Calculated properties

Task: estimate the ωB97X-D3(BJ) result for gaseous BMe2(OH2) (name: aquadimethylboron).
Answer: zero-point vibrational energy (ZPVE) 2.765 eV

Task: estimate the ωB97X-D3(BJ) result for gaseous Co(EtCp)2⁺ (singlet, cation of: bis(ethylcyclopentadienyl)cobalt).
Answer: zero-point vibrational energy (ZPVE) 7.824 eV

Q: What does ωB97X-D3(BJ) give for gaseous Co(C2H4)⁻ (triplet, anion of: (ethylene)cobalt) (remark: a ground state's spin is unsure)?
A: The zero-point vibrational energy (ZPVE) is 1.385 eV, the min. harmonic vib. freq. is 270 cm-1 and the highest harmonic vibrational frequency is 3201 cm-1.

Task: estimate the ωB97X-D3(BJ) result for gaseous MnI(CO)2⁺ (sextet, cation of: dicarbonyliodomanganese).
Answer: zero-point vibrational energy (ZPVE) 0.404 eV, min. harmonic vib. freq. 25 cm-1 and highest harmonic vibrational frequency 2350 cm-1

Q: What does ωB97X-D3(BJ) give for gaseous BeO (name: beryllium monoxide)?
A: The zero-point vibrational energy (ZPVE) is 0.097 eV and the ω_harm is 1562 cm-1.

Task: estimate the ωB97X-D3(BJ) result for gaseous GaMe(O2CH)⁻ (singlet, anion of: (formato)(methyl)gallium).
Answer: zero-point vibrational energy (ZPVE) 1.550 eV

Q: What does ωB97X-D3(BJ) give for gaseous Ga(allyl)3⁻ (doublet, anion of: tris(allyl)gallium)?
A: The zero-point vibrational energy (ZPVE) is 5.666 eV.

Q: What does ωB97X-D3(BJ) give for gaseous [(InBr3)2]⁺ (doublet, rearranged, cation of: indium tribromide dimer)?
A: The zero-point vibrational energy (ZPVE) is 0.155 eV, the min. harmonic vib. freq. is 12 cm-1 and the highest harmonic vibrational frequency is 330 cm-1.